First-principles data

Bi, film, in (11-20) orientation,, roughly 14 angstroms thick / HSEsol / theoretical band gap 0.00 eV
orthorhombic Co-Cu-Al compound CoCuAl2 [Cmmm] / DFT-LDA (remark: without LO-TO splitting) / top optical phonon 425 cm-1
tetragonal Hf2GeSiO8 [I-4] / LAK / theoretical band gap 5.30 eV
molybdenum selenide MoSe2, nanosheet, in-plane strain ε_xx = ε_yy = -1% / HSE06@PBE / ionization energy 5.41 eV
monoclinic GeSi3 [C2/m], (100)-oriented surface, 18.9 Å layer with hydrogen surface passivation / HSE06 hybrid DFT / electron affinity 3.61 eV
LiGaSSe [P3m1], neutral Ga interstitial, 36-atom cell, from the pure elements / SevenNet-l3i5 (machine-learned potential) / defect formation energy 1.25 eV
chalcopyrite CuInSe2 [I-42d], (110) surface, 10.2 Å film / DFT-LDA / electron affinity 4.64 eV; vs expt.: CuInSe2 (I-42d): electron affinity = 4.58 eV
monoclinic CdZn4S4Se [Cm] / DFT (PBEsol) / volume 20.9 Å³/atom
trigonal In2AlAsSb2 [P3m1], (11-20)-oriented surface, film 4.5 angstroms in thickness / DFT (PBE) / theoretical smallest direct gap 1.411 eV
monoclinic Al8C3SiGe2 [Cm] / DFT-LDA / volume 15.3 Å³/atom
trigonal lanthanum yttrium oxide LaYO3 [P3m1], (11-20)-oriented surface, film 3.8 angstroms in thickness / WC / theoretical smallest direct gap 3.633 eV
tetragonal Li2BrCl [P4/mmm] / DFT (PBEsol) / density 2.965 g/cm³ / mean distance to the nearest neighbour 2.621 Å / mean distance from Cl to its 6 nearest neighbours 2.625 Å / mean distance from Br to its 6 nearest neighbours 2.625 Å